Computed values

[PBEsol] LaIr3Ni2 (P6/mmm, hexagonal): C33 = 369.1 GPa, C44 = 100.2 GPa, Poisson's ratio (Voigt–Reuss–Hill average) = 0.315, longitudinal sound speed in the polycrystalline material = 4.887 km s⁻¹, transverse wave speed cT in a polycrystalline solid = 2.538 km s⁻¹, elastic-constant Debye temperature TD = 336.1 K
[r2SCAN] Ta4AlSn (I422, tetragonal): C33 = 303.5 GPa, C44 = 112.8 GPa, Poisson's ratio (Voigt–Reuss–Hill average) = 0.304, longitudinal sound speed in the polycrystalline material = 4.731 km s⁻¹, transverse wave speed cT in a polycrystalline solid = 2.509 km s⁻¹, elastic-constant Debye temperature TD = 317.2 K
[r2SCAN] Ni3C (P6_322, hexagonal): C33 = 320.2 GPa, C44 = 102.1 GPa, Poisson's ratio (Voigt–Reuss–Hill average) = 0.344, longitudinal sound speed in the polycrystalline material = 6.457 km s⁻¹, transverse wave speed cT in a polycrystalline solid = 3.152 km s⁻¹, elastic-constant Debye temperature TD = 496.9 K
[r2SCAN] BaSrSbBr (R3m, rhombohedral), lattice parameters set to BaSrSbI values: C33 = 23.48 GPa, C44 = 3.57 GPa, Poisson's ratio (Voigt–Reuss–Hill average) = 0.375, longitudinal sound speed in the polycrystalline material = 2.279 km s⁻¹, transverse wave speed cT in a polycrystalline solid = 1.018 km s⁻¹, elastic-constant Debye temperature TD = 97.34 K
[vdW-DF] SrH2S2 (P-3m1, trigonal): C33 = 15.99 GPa, C44 = 7.81 GPa, Poisson's ratio (Voigt–Reuss–Hill average) = 0.306
[PBEsol] Cu5Au2Al (I4/mmm, tetragonal), lattice parameters set to Cu5Zn2Al values: C33 = 249.9 GPa, C44 = 109.9 GPa, Poisson's ratio (Voigt–Reuss–Hill average) = 0.371, longitudinal sound speed in the polycrystalline material = 5.122 km s⁻¹, transverse wave speed cT in a polycrystalline solid = 2.321 km s⁻¹, elastic-constant Debye temperature TD = 339.0 K
[HSE06+D3(BJ)] TaNbSSe3 (P-3m1, trigonal), P = 8 GPa: C33 = 191.9 GPa, C44 = 4.34 GPa, Poisson's ratio (Voigt–Reuss–Hill average) = 0.381
[r2SCAN] YOs2Ge2 (I4/mmm): C33 = 248.9 GPa, C44 = 68.94 GPa, Poisson's ratio (Voigt–Reuss–Hill average) = 0.307, longitudinal sound speed in the polycrystalline material = 4.736 km s⁻¹, transverse wave speed cT in a polycrystalline solid = 2.499 km s⁻¹, elastic-constant Debye temperature TD = 318.8 K
[SOGGA] AlB6As7 (R3, rhombohedral): C33 = 292.1 GPa, C44 = 92.15 GPa, Poisson's ratio (Voigt–Reuss–Hill average) = 0.187, theoretical Vickers hardness (Hv, empirical model) = 15.30 GPa, longitudinal sound speed in the polycrystalline material = 7.269 km s⁻¹, transverse wave speed cT in a polycrystalline solid = 4.508 km s⁻¹
[PBEsol] Au2AlGaO4 (R-3m): C33 = 480.2 GPa, C44 = 31.76 GPa, Poisson's ratio (Voigt–Reuss–Hill average) = 0.338, longitudinal sound speed in the polycrystalline material = 5.212 km s⁻¹, transverse wave speed cT in a polycrystalline solid = 2.576 km s⁻¹, elastic-constant Debye temperature TD = 381.4 K
[PBEsol] Zr4PbC2Se (P-6m2), on the lattice of Zr4SnC2Se: C33 = 275.3 GPa, C44 = 107.9 GPa, Poisson's ratio (Voigt–Reuss–Hill average) = 0.239, longitudinal sound speed in the polycrystalline material = 5.806 km s⁻¹, transverse wave speed cT in a polycrystalline solid = 3.398 km s⁻¹, elastic-constant Debye temperature TD = 437.9 K
[PBEsol] Sc3Ag2 (I4/mmm, tetragonal): C33 = 88.56 GPa, C44 = 54.35 GPa, Poisson's ratio (Voigt–Reuss–Hill average) = 0.304, longitudinal sound speed in the polycrystalline material = 4.586 km s⁻¹, transverse wave speed cT in a polycrystalline solid = 2.432 km s⁻¹, elastic-constant Debye temperature TD = 296.3 K
[r2SCAN] Pt5AlGe (P4/mmm, tetragonal): C33 = 303.3 GPa, C44 = 97.42 GPa, Poisson's ratio (Voigt–Reuss–Hill average) = 0.329, longitudinal sound speed in the polycrystalline material = 4.524 km s⁻¹, transverse wave speed cT in a polycrystalline solid = 2.283 km s⁻¹, elastic-constant Debye temperature TD = 305.4 K
[rev-vdW-DF2] ZrSeHBr (R3m, rhombohedral): C33 = 42.15 GPa, C44 = 9.62 GPa, Poisson's ratio (Voigt–Reuss–Hill average) = 0.245, hole conductivity effective mass (directional harmonic mean) = 0.735 m_0
[AM05] SbTlF6 (R-3): C33 = 13.25 GPa, C44 = 7.45 GPa, Poisson's ratio (Voigt–Reuss–Hill average) = 0.295, longitudinal sound speed in the polycrystalline material = 1.751 km s⁻¹, transverse wave speed cT in a polycrystalline solid = 0.944 km s⁻¹, elastic-constant Debye temperature TD = 114.3 K
[r2SCAN] LaYCu2O4 (P-3m1, trigonal): C33 = 243.4 GPa, C44 = 11.29 GPa, Poisson's ratio (Voigt–Reuss–Hill average) = 0.386, longitudinal sound speed in the polycrystalline material = 5.460 km s⁻¹, transverse wave speed cT in a polycrystalline solid = 2.349 km s⁻¹, elastic-constant Debye temperature TD = 309.0 K
[SG4] InHBr2 (I4/mcm, tetragonal) (remark: doubtful: it relaxed to a cell whose proportions differ from the given one's by over 8%): C33 = 12.58 GPa, C44 = 6.98 GPa, Poisson's ratio (Voigt–Reuss–Hill average) = 0.318, longitudinal sound speed in the polycrystalline material = 2.330 km s⁻¹, transverse wave speed cT in a polycrystalline solid = 1.203 km s⁻¹, elastic-constant Debye temperature TD = 135.7 K
[PBEsol] Hf6Ga2C (P4/mmm, tetragonal), lattice parameters set to Ti6Ga2C values: C33 = 346.1 GPa, C44 = 128.5 GPa, Poisson's ratio (Voigt–Reuss–Hill average) = 0.309, longitudinal sound speed in the polycrystalline material = 5.341 km s⁻¹, transverse wave speed cT in a polycrystalline solid = 2.809 km s⁻¹, elastic-constant Debye temperature TD = 381.5 K
[r2SCAN] BaAu3Si (P4/nmm): C33 = 107.7 GPa, C44 = 30.70 GPa, Poisson's ratio (Voigt–Reuss–Hill average) = 0.380, longitudinal sound speed in the polycrystalline material = 3.003 km s⁻¹, transverse wave speed cT in a polycrystalline solid = 1.321 km s⁻¹, elastic-constant Debye temperature TD = 156.7 K
[optB88-vdW] SrTlO6Br (P312, trigonal): C33 = 86.36 GPa, C44 = 30.64 GPa, Poisson's ratio (Voigt–Reuss–Hill average) = 0.340, longitudinal sound speed in the polycrystalline material = 4.492 km s⁻¹, transverse wave speed cT in a polycrystalline solid = 2.211 km s⁻¹, elastic-constant Debye temperature TD = 298.0 K
[r2SCAN] La2Rh3Zn (R-3m, rhombohedral): C33 = 217.9 GPa, C44 = 22.81 GPa, Poisson's ratio (Voigt–Reuss–Hill average) = 0.361, longitudinal sound speed in the polycrystalline material = 4.151 km s⁻¹, transverse wave speed cT in a polycrystalline solid = 1.935 km s⁻¹, elastic-constant Debye temperature TD = 243.5 K
[PBEsol] BaAl2GeO6 (R-3, rhombohedral): C33 = 210.3 GPa, C44 = 23.97 GPa, Poisson's ratio (Voigt–Reuss–Hill average) = 0.289
[PBEsol] CdSc4Ir2 (R-3m, rhombohedral): C33 = 165.4 GPa, C44 = 44.88 GPa, Poisson's ratio (Voigt–Reuss–Hill average) = 0.371, longitudinal sound speed in the polycrystalline material = 4.404 km s⁻¹, transverse wave speed cT in a polycrystalline solid = 1.994 km s⁻¹, elastic-constant Debye temperature TD = 249.7 K
[r2SCAN] Cs2MnBr4 (I4/mmm) (remark: not the ground state): C33 = 32.73 GPa, C44 = 3.48 GPa, largest atomic spin magnetic moment = 4.637 μB, Poisson's ratio (Voigt–Reuss–Hill average) = 0.322, longitudinal sound speed in the polycrystalline material = 2.573 km s⁻¹, transverse wave speed cT in a polycrystalline solid = 1.319 km s⁻¹
[r2SCAN] Rb2CuAuC4 (P4/mmm, tetragonal): C33 = 347.1 GPa, C44 = 1.38 GPa, Poisson's ratio (Voigt–Reuss–Hill average) = 0.297
[GAM] K2TiN2 (P-3m1): C33 = 57.30 GPa, C44 = 3.96 GPa, Poisson's ratio (Voigt–Reuss–Hill average) = 0.315
[r2SCAN] W2PdPtNi2 (P4mm, tetragonal): C33 = 330.8 GPa, C44 = 126.5 GPa, Poisson's ratio (Voigt–Reuss–Hill average) = 0.340, longitudinal sound speed in the polycrystalline material = 4.931 km s⁻¹, transverse wave speed cT in a polycrystalline solid = 2.426 km s⁻¹, elastic-constant Debye temperature TD = 338.8 K
[r2SCAN] Ta2AuNiCu2In2 (P-4m2): C33 = 191.0 GPa, C44 = 75.33 GPa, Poisson's ratio (Voigt–Reuss–Hill average) = 0.381, longitudinal sound speed in the polycrystalline material = 4.215 km s⁻¹, transverse wave speed cT in a polycrystalline solid = 1.847 km s⁻¹, elastic-constant Debye temperature TD = 246.9 K
[PBEsol] Al3NiRu (P3m1, trigonal): C33 = 294.6 GPa, C44 = 66.84 GPa, Poisson's ratio (Voigt–Reuss–Hill average) = 0.302, longitudinal sound speed in the polycrystalline material = 6.545 km s⁻¹, transverse wave speed cT in a polycrystalline solid = 3.488 km s⁻¹, elastic-constant Debye temperature TD = 476.1 K
[PBEsol] CsNa2PO4 (I-42m, tetragonal), lattice parameters set to CsNa2VO4 values: C33 = 50.66 GPa, C44 = 17.47 GPa, Poisson's ratio (Voigt–Reuss–Hill average) = 0.265, longitudinal sound speed in the polycrystalline material = 4.196 km s⁻¹, transverse wave speed cT in a polycrystalline solid = 2.372 km s⁻¹, elastic-constant Debye temperature TD = 308.1 K
[r2SCAN] HfCr3Al2C2 (P3m1, trigonal): C33 = 320.1 GPa, C44 = 143.9 GPa, Poisson's ratio (Voigt–Reuss–Hill average) = 0.209, longitudinal sound speed in the polycrystalline material = 7.100 km s⁻¹, transverse wave speed cT in a polycrystalline solid = 4.305 km s⁻¹, elastic-constant Debye temperature TD = 615.1 K
[PBEsol] Rb2CaMgSb2 (P-4m2, tetragonal): C33 = 32.08 GPa, C44 = 8.46 GPa, Poisson's ratio (Voigt–Reuss–Hill average) = 0.262, longitudinal sound speed in the polycrystalline material = 3.190 km s⁻¹, transverse wave speed cT in a polycrystalline solid = 1.812 km s⁻¹, elastic-constant Debye temperature TD = 181.1 K